Calculated properties

mBJ predicts that SnMg2GeN4 in No. 7 (biaxial ε∥ = +1%, (001) plane) has an electron effective mass of 0.30 electron masses.

PET-OMat-S (machine-learned potential) gives Fe3Mn3Si2 in No. 187 a lowest optical phonon at the zone centre (negative if imaginary) of 127.8 cm⁻¹.

hybrid DFT (HSE06) predicts that In3P2As in No. 44 has a theoretical smallest direct gap of 1.118 eV.

HSE06@PBE predicts that LaLuAl2O6 in R32 (-1.2% biaxial strain in the (0001) plane) (remark: doubtful: the result may have an error that comes from the set-up or the analysis) has a theoretical smallest direct gap of 7.303 eV.

GLLB-SC gives AsNbO4 in No. 33 (ε_[001] = +2.4%, uniaxial) an electron effective mass of 2.29 electron masses.

DFT (PBE) predicts that NiPtHf2Ge2 in No. 115 (remark: doubtful: the gap is so narrow that the bands may be inverted) has a hole mass (harmonic mean over directions) of 0.405 m_e.

DFT (PBE) predicts that CuPt-ordered Ga2PAs in No. 160 (biaxial ε∥ = +2.25%, (0001) plane) has a lowest optical phonon at the zone centre (negative if imaginary) of 69.73 cm⁻¹.

DFT (PBEsol) gives rutile MnF2 a formation energy of -2.2 eV per atom. Experimentally, it has a formation enthalpy of -189 kcal/mol, or -2.732 eV/atom (298 K).

DFT (PBE) predicts that wurtzite InN in No. 186 (biaxial ε∥ = -3%, (10-10) plane) has an energy relative to the unstrained cell of 19.32 meV/atom and a mean in-plane stress, positive in tension of -6.377 GPa.

DFT (PBEsol) predicts that InGa2Al3P6 in Pm (+1% biaxial strain in the (010) plane) has a volume of 21 Å³ per atom.

GW (G₀W₀@PBE) gives MgCdTe2 in R3m a theoretical band gap of 2.3 eV.

PBE+U predicts that BiVO2F2 in No. 15 has a lattice constant a of 12.18 Å, a lattice constant b of 5.100 Å, a lattice constant c of 5.809 Å and a β of the conventional cell of 103.3 °.

DFT (r2SCAN) gives SnHfO4 in No. 51 (biaxial ε∥ = -4.5%, (100) plane) an electron effective mass of 0.74 electron masses.

mBJ gives MnAl2O4 spinel in Fd-3m (-2.4% biaxial strain in the (001) plane) a largest spin moment on one atom of 4.438 μB. Measurements on unstrained MnAl2O4 (spinel, Fd-3m) find an ordered moment of 3.7 μB (for Mn, neutron diffraction).

DFT (PBE) gives PtP2SnSe6 in No. 5 (ε_[001] = -1%, uniaxial) an electron effective mass of 0.54 electron masses.

PBE0@PBE gives LaYAl2O6 in R32 (+1.2% biaxial strain in the (0001) plane) a theoretical smallest direct gap of 7.479 eV.

PBE+D3(BJ) gives MoWS2Se2 in No. 187 a volume of 19 Å³ per atom.

optB88-vdW predicts that AlInNAs in No. 25 has a density of states within about 0.2 eV of the Fermi level of 0.242 states/eV per atom and a mean Fermi velocity of 6.614 10⁵ m/s.

hybrid DFT (HSE06) gives AlInMgO4 in No. 160 (ε_[1-100] = -1%, uniaxial) a theoretical smallest direct gap of 4.522 eV.

DFT (PBEsol) gives RuIrNiSi6 in I4mm (at 4.5 GPa) a volume of 14 Å³ per atom.

PET-MAD-S 1.6+D3(BJ) (machine-learned potential) gives alpha-Ge3N4 a volume of 12 Å³ per atom.

DFT (PBE) gives HfTa5C6 in C2/m a density of states within about 0.4 eV of the Fermi level of 0.300 states/eV per atom.

PET-OMat-S (machine-learned potential) predicts that Pt3FeNi4 in No. 139 has a volume of 13 Å³ per atom.

DFT (PBE) predicts that InAgPdTi in No. 216 has a density of states within about 0.2 eV of the Fermi level of 0.602 states/eV per atom and a mean Fermi velocity of 3.124 10⁵ m/s.